Calculated properties

Formula; System; Method; Remark; IS energy referenced to the separated reactants, neutral site and gas-phase HF [eV]; Final-state energy on the reaction path, measured from the unreacted neutral site and isolated HF [eV]
ordinary In–O bond near the interface between the Al2O3 film and the cation-terminated In0.5Ga0.5As(001) surface; 0.5 Å into the amorphous Al2O3 from interface 1, the upper cation-terminated (001) face of In0.5Ga0.5As against Al2O3, total charge 0, reaction: among the atoms of In-O + HF, a step that breaks In-O and F-H and forms O-H; HISS; "one path at one site in one model; not checked against measurements"; 0.72; -0.46